Q: What does r2SCAN meta-GGA give for an In atom (bonded to 6 O; 3.20 Å from the defect) at interstitial H (charge -1; as a hydroxyl; nearest metals Ga at 2.4 Å, In at 2.7 Å, In at 2.8 Å, In at 2.8 Å and In at 3.2 Å) in amorphous In-Ga oxide (In:Ga = 2:1) (remark: not checked against measurements; a learned potential made the glass; it may ionize in a larger cell; metals trap two of the electrons, and in HSE06 such forms are almost never as stable as charge +1; without the cell's charged background, about 0.2 eV higher per unit of positive charge; with the core hole its sign may differ)?
A: The initial-state contribution to the In 1s binding energy shift from the average over In atoms in the defect-free film is 0.26 eV and the initial-state In 1s core-level binding energy shift relative to the same atom in the defect-free structure is 0.11 eV.

Task: estimate the r2SCAN meta-GGA result for Pt on Hf's site in HfZrO4 (space group Pc) (net spin 1 μB at charge +1 and 0 μB at charge 0) (remark: this method missed its lab check).
Answer: (+/0) charge transition level above the VBM 0.48 eV and donor ionization energy (+/0) 3.99 eV

Q: What does harmonic transition-state theory on rev-vdW-DF2 give for the reaction AlH(iPr-amd)* → Al(iPr-amd)* + H* on Co(0001) (iPr-amd: N,N'-diisopropylacetamidinate) (remark: this method missed its lab check on barriers)?
A: The log₁₀ of the forward rate constant k_f (s⁻¹) at 200 °C is 11.1, the log₁₀ of the forward rate constant k_f (s⁻¹) at 300 °C is 11.4, the log₁₀ of the forward rate constant k_f (s⁻¹) at 400 °C is 11.6 and the log10(k_rev/s⁻¹) at 300 °C, per site at unit coverages is -1.5.

Q: What does ωB97M-V/SMD//B3LYP-D4 give for Si(OSiH₃)F₂–OSiH₃ + H2O (aqueous Si–O cleavage assisted by HF, SiO₂ cluster model) (3 further explicit waters, etchant at 1 mol/L, a second alternative to the lowest path found, associative path) (remark: this method missed its lab check)?
A: The free energy of activation ΔG_act (25 °C, max. rise from reactants or any prior minimum) is 65.1 kJ mol⁻¹.

Task: estimate the rev-vdW-DF2 result for the band of the Si-O stretch of OH bonded to Si (mixed with the motion of the slab's own bonds; 3 modes per cell) at the reacting site before the step O-H* + SiMe3Cl → O-SiMe3* + HCl on a-SiO₂ surface at a coverage of 4.1 OH/nm² (1.5 nm² cell) (remark: such values missed their lab check in r2SCAN+rVV10; one small patch, and a learned potential made the glass).
Answer: harmonic band position averaged over modes with intensities as weights 926 cm⁻¹

Task: estimate the HSE06-D3(BJ)//r2SCAN+rVV10 with a ωB97M-V cluster correction result for the reaction Ge2H6(g) → GeH3* + GeH3* (dissociative adsorption) at the two atoms of one dimer (bare Si and bare Si) on H-covered silicon (001) surface with 2×1 periodicity, apart from the reaction site, containing one C atom in the nearest like top-layer site not bonded to the reaction site (2.36 nm² cell) (remark: not checked against measurements).
Answer: adsorption energy before reaction (negative if bound) -0.56 eV

Task: estimate the optB88-vdW//rev-vdW-DF2 result for CH₃NC(CH₃)N* on Cu(111) (remark: the same calculation in rev-vdW-DF2 missed its lab check).
Answer: E_f [CH₄(g)/NH₃(g)/H₂(g) reference] 3.44 eV

Task: estimate the optB86b-vdW on r2SCAN geometries result for Co on Al's site in TiAlN2 (space group I41/amd) (an ordered alloy) (remark: not checked against measurements).
Answer: solution energy of Co relative to bulk Co and bulk Al 2.49 eV

Q: What does optB88-vdW//PBE0-D3(BJ) give for the gas-phase reaction WOI2 → WOI + I (remark: not checked against measurements)?
A: The 298 K enthalpy of reaction is 324.7 kJ mol⁻¹.

Task: estimate the LAK on r2SCAN geometries result for an O atom (bonded to 1 In and 2 Ga; 3.72 Å from the defect) at interstitial H (charge +1; as a hydroxyl; nearest metals In at 2.6 Å, Zn at 2.7 Å, In at 2.7 Å, Ga at 2.7 Å and In at 2.8 Å) in a-In–Ga–Zn–O with cation ratio In:Ga:Zn = 3:1:1 (remark: such values missed their lab check; a learned potential made the glass).
Answer: oxygen-17 quadrupolar coupling C_Q 3.46 MHz

Task: estimate the rev-vdW-DF2 result for MeOH adsorbed on bare Mo(110) (coverage 0.89 per nm², intact) (remark: at best metastable, as a reacted form is lower in r2SCAN+rVV10).
Answer: shortest O(adsorbate)-Mo(surface) bond length 2.26 Å

Q: What does harmonic transition-state theory on r2SCAN+rVV10//rev-vdW-DF2 give for the bond scission of adsorbed CH₂OH that gives CH₂* and OH* on Si-terminated MoSi₂(112) with the tetragonal crystal structure (remark: the same calculation in rev-vdW-DF2 missed its lab check on barriers)?
A: The log₁₀ of the forward rate constant k_f (s⁻¹) at 200 °C is 2.9, the log₁₀ of the forward rate constant k_f (s⁻¹) at 300 °C is 4.5, the log₁₀ of the forward rate constant k_f (s⁻¹) at 400 °C is 5.6 and the log10(k_rev/s⁻¹) at 300 °C, per site at unit coverages is -9.1.

Q: What does transition-state theory with Eckart tunneling on PBE0-D3(BJ)//ωB97X-D3(BJ) give for the gas-phase reaction MoH2Cp2 + SiH3NHSiH3 → MoH(N(SiH3)2)Cp2 + H2 (second reactant: a molecular model of an imide bridge; surface modeled: silicon nitride) (remark: not checked against measurements)?
A: The log10 k at 100 °C (high-pressure limit, k in cm³ molecule⁻¹ s⁻¹) is -46.7, the log10 k at 200 °C (high-pressure limit, k in cm³ molecule⁻¹ s⁻¹) is -40.0, the log10 k at 300 °C (high-pressure limit, k in cm³ molecule⁻¹ s⁻¹) is -35.6 and the log10 k at 400 °C (high-pressure limit, k in cm³ molecule⁻¹ s⁻¹) is -32.4.

Task: estimate the r2SCAN meta-GGA result for the complex formed by a sodium-on-magnesium substitution and an oxygen monovacancy in MgO (in its lowest form at each charge) (remark: not checked against measurements).
Answer: V_rel (q = +1, E_F = VBM) 8.1 Å3, relaxation volume in charge state +1 with the Fermi level at the conduction band minimum 17.9 Å3, (dE_f/dε_∥)_min over orientations, (001) biaxial strain, tension positive, q = +1, E_F = E_VBM -168 meV/%, maximum dE_f/dε over defect orientations for biaxial tensile strain in the (001) plane, q = +1, E_F at the VBM -92 meV/%, rate of change of the formation energy with uniaxial-stress tensile strain along [110], q = +1, Fermi energy at the valence band edge, lowest value over orientations -80 meV/% and upper limit over orientations of the formation energy vs. tensile strain slope, uniaxial stress along [110], charge +1, Fermi energy at the valence band edge -44 meV/%

Q: What does DFT (PBEsol) give for HfO₂:(La,F) in the polar Pca2₁ phase, 3.12% cation-site La and 1.56% anion-site F (stress-free, one quasi-random Hf31LaO63F cell)?
A: The average clamped static dielectric constant is 22.6, the static dielectric constant along the long a axis at fixed strain is 20.3, the ε_22^S (static) is 24.9 and the static dielectric constant parallel to the polarization axis c at constant strain is 22.6.

Q: What does r2SCAN+rVV10 give for a stack of α-In2Se3-type In2S3 (fourfold side down), α-In2Se3-type In2S3 (fourfold side down) and α-In2Se3-type In2S3 (fourfold side up) (bottom to top) in AbBcA BcCaB CbAaC stacking (sites lettered from the bottom, anions in capitals) (remark: not checked against measurements; rough, as the gap is nearly or fully closed)?
A: The share of the CBM partial charge density in layer 2 from the bottom is 5 % and the share of the CBM partial charge density in layer 3 from the bottom is 1 %.

Task: estimate the DD-PBE0 result for one extra H2O molecule (intact or dissociated into two OH groups) in amorphous In-Ga-Zn-O (In:Ga:Zn = 10:1:1) (at a site beside a void where it rests at charge 0 as two hydroxyls, with O bonded to In at 2.15 Å, In at 2.17 Å, and O bonded to In at 2.22 Å, In at 2.23 Å, In at 2.25 Å) (remark: a learned potential made the glass; not checked against measurements, and a related check on crystals missed; one site in one model).
Answer: energy of two hydroxyls relative to the intact molecule -1.27 eV

Task: estimate the ωB97X-D3(BJ) result for gaseous InMe(OSiH3)⁻ (singlet, anion of: methyl(siloxo)indium).
Answer: In Hirshfeld charge 0.00 e, Hirshfeld (stockholder) charge of the coordinated methyl group -0.39 e and Hirshfeld charge on the siloxo ligand -0.61 e

Q: What does B2GP-PLYP-D3(BJ)//ωB97X-D3(BJ) give for gaseous Ga(OH) (name: hydroxogallium) (remark: not checked against measurements)?
A: The first vertical ionization energy is 9.67 eV and the adiabatic IP is 9.57 eV.

Q: What does HSE06-D3(BJ)//r2SCAN+rVV10 give for the reaction N-H* + GeCl4 → N-GeCl3* + HCl on amorphous Si3N4 with 4.3 NH2 and 4.3 NH per nm² (1.16 nm² cell) (remark: not checked against measurements; its edge-sharing tetrahedra may be unusually reactive; one patch of a glass that a learned potential made; the adsorbed by-product has given its proton to another atom; the slab has a lower form)?
A: The reaction energy from the separated reactants to the adsorbed products is -0.70 eV and the energy cost of desorbing the volatile by-product is 0.43 eV.

Task: estimate the DD-r2SCAN result for an yttrium-on-zirconium substitution in ZrSiO₄ (space group I4₁/amd, tetragonal) (in its lowest form at each charge) (remark: not checked against measurements).
Answer: V_rel (q = -1, E_F = VBM) 8.4 Å3, relaxation volume in charge state -1 with the Fermi level at the conduction band minimum 4.1 Å3, dE_f/dε_∥ ((001) biaxial strain, tension positive, charge state -1, E_F = E_VBM) -160 meV/% and dE^f/dε under [100] uniaxial tension, charge state -1, E_F = E_V -76 meV/%

Task: estimate the r2SCAN meta-GGA result for cleavage through a sheet of W on Al sites in the (111) plane of Al (space group Fm-3m) (3.63 W per nm² or 1 per 4 primitive cells of the plane, neutral cell, cut between atomic planes 2.30 Å apart) (remark: not checked against measurements).
Answer: energy per unit cross-sectional area to cleave into two relaxed surfaces 2.21 J m⁻²

Task: estimate the ωB97M-V//ωB97X-D3(BJ) result for the electron-induced loss of a singly charged iodine cation from gas-phase SiHBr₂I leaving neutral SiHBr₂ and 2 free electrons (remark: not checked against measurements).
Answer: 0 K thermochemical limit for the reaction 13.36 eV

Task: estimate the LAK on r2SCAN geometries result for an O atom (bonded to 1 In and 2 Ga at 1.85 to 2.14 Å) in amorphous indium-gallium oxide (1:1 In:Ga) (defect-free, quenched sample 3) (remark: such values missed their lab check; a learned potential made the glass).
Answer: oxygen-17 quadrupolar coupling C_Q 5.38 MHz

Task: estimate the G0W0@r2SCAN + r2SCAN relaxation energies result for a nickel-on-barium substitution in tetragonal BaTiO₃ (remark: the perfect host is probably unstable at 0 K; less sure for a partly filled d or f shell; the host's gap is unsure; a doubtful quasiparticle; not converged with the cell's size; not checked against measurements).
Answer: (+/0) charge transition level above the VBM 1.56 eV

Q: What does r2SCAN meta-GGA give for an In atom (with a share of the trapped electrons; neighbours O at 2.13, 2.17 and 2.20 Å; nearest metal Zn at 2.58 Å; 2.58 Å from the defect) at interstitial H (charge -1; as a hydroxyl; nearest metals Ga at 2.4 Å, Zn at 2.5 Å, Zn at 2.5 Å, In at 2.6 Å and In at 3.1 Å) in a-InGaZnO₄ at a low density of 5.24 g/cm³ (remark: such values missed their lab check, which had only other elements; a learned potential made the glass; metals trap two of the electrons, and in HSE06 such forms are almost never as stable as charge +1; includes a lasting rearrangement of the glass)?
A: The quadrupole coupling constant C_Q of ¹¹⁵In is -335 MHz and the asymmetry η_Q of the quadrupole coupling tensor is 0.58.

Q: What does ωB97M-V//ωB97X-D3(BJ) give for the electron-induced fragmentation of gas-phase HF into H⁺, a neutral fluorine atom and 2 outgoing electrons (remark: not checked against measurements)?
A: The 0 K thermochemical limit for the reaction is 19.20 eV.

Task: estimate the r2SCAN+rVV10 result for Cl* on clean GaN(101̄0) (coverage 1.01 per nm²).
Answer: adsorbate charge state from Bader charge analysis (net charge, electron gain negative) -0.62 e, VL shift upon adsorption 0.58 eV and adsorbate magnetic moment, Hirshfeld spin analysis, magnitude 0.03 Bohr magnetons

Task: estimate the ωB97X-D3(BJ) result for gaseous SeOCl⁺ (singlet, cation of: chlorooxoselenium).
Answer: ω_1 (harmonic, 3 modes in ascending order) 291 cm⁻¹, ω_2 (harmonic, 3 modes in ascending order) 509 cm⁻¹ and ω_3 (harmonic, 3 modes in ascending order) 1124 cm⁻¹

Q: What does HSE06 ΔSCF on r2SCAN+rVV10 geometries give for a C atom (in C3CoNO4; bonded to O and Co; one of 3 alike) of reacted Co(CO)3(NO) (inserted into a surface Si-Si bond) on Si(100)-(2×1) with the dangling bond of every dimer atom saturated by one H (coverage 0.85 per nm²) (remark: not checked against measurements; other products may be lower; less sure, as electrons probably drifted into a level that the hole pulls down)?
A: The XPS chemical shift of C 1s vs. C bonded to O and Co in the free Co(CO)₃(NO) molecule is -2.06 eV.

Q: What does HSE06 at r2SCAN's lattice give for the complex formed by a silicon-on-hafnium substitution and a zirconium-on-hafnium substitution in HfO₂ (space group Pca2₁, orthorhombic) (charge -2, C1 symmetry, atom: the defect's Si, with 3 O as neighbours)?
A: The Einstein wavenumber ν̃_E in the stiffest direction with the remaining atoms held fixed is 427 cm⁻¹.

Task: estimate the ωB97M-V//ωB97X-D3(BJ) result for the gas-phase dissociation GeH3Me⁺ (in loosely held pieces) → GeH3⁺ + CH3 (remark: not checked against measurements).
Answer: reaction energy for dissociation at 0 K 1.58 eV